DFT results

NiAl(110) slab with one Hf atom substituted at the Ni site 4.2 Å below its Al/Ni-terminated surface by rev-vdW-DF2 => vertical position of Hf above the clean surface's outermost atoms -3.98 Å, Hf displacement from the ideal lattice site 0.18 Å, r(Hf–nearest Al) 2.66 Å, r(Hf–nearest Ni) 2.70 Å, net charge on hafnium (Bader partitioning) 0.72 e, Δr_max (host atoms) 0.38 Å
Hf in place of one Si atom 4.2 Å below the Ru/Si-terminated CsCl-type RuSi(110) surface by rev-vdW-DF2 => vertical position of Hf above the clean surface's outermost atoms -4.17 Å, Hf displacement from the ideal lattice site 0.05 Å, r(Hf–nearest Ru) 2.60 Å, r(Hf–nearest Si) 2.93 Å, net charge on hafnium (Bader partitioning) 1.45 e, Δr_max (host atoms) 0.16 Å
Hf in place of one Rh atom 4.3 Å below the Rh(111) surface by rev-vdW-DF2 => vertical position of Hf above the clean surface's outermost atoms -4.31 Å, Hf displacement from the ideal lattice site 0.02 Å, r(Hf–nearest Rh) 2.69 Å, net charge on hafnium (Bader partitioning) 1.57 e, Δr_max (host atoms) 0.09 Å
NbSi2(10-12) slab with one Hf atom substituted at the Nb site 1.2 Å below its Si-terminated surface by rev-vdW-DF2 => vertical position of Hf above the clean surface's outermost atoms -1.01 Å, Hf displacement from the ideal lattice site 0.17 Å, r(Hf–nearest Si) 2.67 Å, r(Hf–nearest Nb) 3.22 Å, net charge on hafnium (Bader partitioning) 1.25 e, Δr_max (host atoms) 0.17 Å
Hf substituting for one Al atom at a depth of 4.9 Å in Al/Sc-terminated Al3Sc(111) by rev-vdW-DF2 => vertical position of Hf above the clean surface's outermost atoms -4.85 Å, Hf displacement from the ideal lattice site 0.08 Å, r(Hf–nearest Al) 2.89 Å, r(Hf–nearest Sc) 2.97 Å, net charge on hafnium (Bader partitioning) 0.29 e, Δr_max (host atoms) 0.18 Å
Hf_Ti in TiSi2(111) (C54 phase, Si-terminated, site depth 4.7 Å), axes a < b < c by rev-vdW-DF2 (remark: the clean surface is partly reconstructed) => vertical position of Hf above the clean surface's outermost atoms -4.67 Å, Hf displacement from the ideal lattice site 0.02 Å, r(Hf–nearest Si) 2.61 Å, r(Hf–nearest Ti) 3.17 Å, net charge on hafnium (Bader partitioning) 1.14 e, Δr_max (host atoms) 0.09 Å
substitutional Hf impurity at a lattice site 3.1 Å beneath the (100) surface of W by rev-vdW-DF2 => vertical position of Hf above the clean surface's outermost atoms -3.04 Å, Hf displacement from the ideal lattice site 0.03 Å, r(Hf–nearest W) 2.77 Å, net charge on hafnium (Bader partitioning) 1.14 e, Δr_max (host atoms) 0.06 Å
TaSi2(10-12) slab with one Hf atom substituted at the Ta site 3.3 Å below its Si-terminated surface by rev-vdW-DF2 => vertical position of Hf above the clean surface's outermost atoms -3.26 Å, Hf displacement from the ideal lattice site 0.04 Å, r(Hf–nearest Si) 2.65 Å, r(Hf–nearest Ta) 3.20 Å, net charge on hafnium (Bader partitioning) 1.22 e, Δr_max (host atoms) 0.08 Å
one Hf atom replacing one Si atom 3.0 Å under the Si-terminated (111) face of NiSi2 by rev-vdW-DF2 => vertical position of Hf above the clean surface's outermost atoms -2.89 Å, Hf displacement from the ideal lattice site 0.15 Å, r(Hf–nearest Ni) 2.43 Å, r(Hf–nearest Si) 2.73 Å, net charge on hafnium (Bader partitioning) 1.42 e, Δr_max (host atoms) 0.26 Å
hafnium replacing one host atom in the outermost plane of the palladium (100) surface by rev-vdW-DF2 => vertical position of Hf above the clean surface's outermost atoms -0.04 Å, Hf displacement from the ideal lattice site 0.04 Å, r(Hf–nearest Pd) 2.69 Å, net charge on hafnium (Bader partitioning) 1.57 e, Δr_max (host atoms) 0.09 Å
Hf in place of one Mo atom 2.1 Å below the Mo(110) surface by rev-vdW-DF2 => vertical position of Hf above the clean surface's outermost atoms -2.13 Å, Hf displacement from the ideal lattice site 0.00 Å, r(Hf–nearest Mo) 2.74 Å, net charge on hafnium (Bader partitioning) 1.02 e, Δr_max (host atoms) 0.10 Å
MnP-type RhSi(011) slab with one Hf-for-Si substitution 1.4 Å from its Si-terminated surface, axes b < a < c by rev-vdW-DF2 (remark: a whole plane shifted sideways, so it may depend on the slab's size) => vertical position of Hf above the clean surface's outermost atoms -1.52 Å, Hf displacement from the ideal lattice site 0.57 Å, r(Hf–nearest Rh) 2.54 Å, r(Hf–nearest Si) 2.79 Å, net charge on hafnium (Bader partitioning) 1.54 e, Δr_max (host atoms) 0.61 Å
Hf in place of one Co atom 0.2 Å below the Al/Co-terminated CoAl(110) surface by rev-vdW-DF2 => vertical position of Hf above the clean surface's outermost atoms 0.42 Å, Hf displacement from the ideal lattice site 0.62 Å, r(Hf–nearest Al) 2.68 Å, r(Hf–nearest Co) 2.76 Å, net charge on hafnium (Bader partitioning) 0.75 e, Δr_max (host atoms) 0.24 Å
RuAl(100) slab with one Hf atom substituted at the Ru site 1.3 Å below its Al-terminated surface by rev-vdW-DF2 => vertical position of Hf above the clean surface's outermost atoms -1.34 Å, Hf displacement from the ideal lattice site 0.08 Å, r(Hf–nearest Ru) 2.74 Å, r(Hf–nearest Al) 2.75 Å, net charge on hafnium (Bader partitioning) 1.02 e, Δr_max (host atoms) 0.28 Å
Hf in place of one Ni atom 4.0 Å below the Ni/Si-terminated NiSi(111) surface, axes b < a < c by rev-vdW-DF2 (remark: metastable, as a structure with a displaced host atom lies lower) => vertical position of Hf above the clean surface's outermost atoms -3.69 Å, Hf displacement from the ideal lattice site 0.42 Å, r(Hf–nearest Si) 2.53 Å, r(Hf–nearest Ni) 2.64 Å, net charge on hafnium (Bader partitioning) 1.22 e, Δr_max (host atoms) 0.47 Å